Simulation summary

According to hybrid DFT (HSE06), an O vacancy near the interface of Al2O3 on 4H-SiC(0001) (0.8 Å into the amorphous Al2O3 from interface 1, the Si face, (0001), of 4H-SiC against Al2O3, at a site bonded to 1 Al + 1 Si) (remark: one site in one model; a metastable level; a lower structure may be missing; this method missed its lab check; includes rebonding) has a vertical level above valence band of 4H-SiC (charge +2 to +1) of 2.59 eV, a relaxation energy after the vertical transition (charge +2 to +1) of 1.38 eV, a vertical level above valence band of 4H-SiC (charge +1 to +2) of -0.08 eV, a relaxation energy after the vertical transition (charge +1 to +2) of 1.29 eV and a mass-weighted displacement ΔQ between the charge states (+2/+1) of 7.3 amu^½ Å.
According to hybrid DFT (HSE06), an O vacancy near the interface of nitrided SiO2 on the polar faces of 4H-SiC (0.9 Å into the amorphous SiO2 from interface 1, the Si face, (0001), of 4H-SiC against nitrided SiO2, at a site bonded to 2 Si) (remark: one site in one model; a metastable level; this method missed its lab check; includes rebonding) has a vertical level above valence band of 4H-SiC (charge +1 to 0) of 1.35 eV, a relaxation energy after the vertical transition (charge +1 to 0) of 1.31 eV and a mass-weighted displacement ΔQ between the charge states (+1/0) of 2.7 amu^½ Å.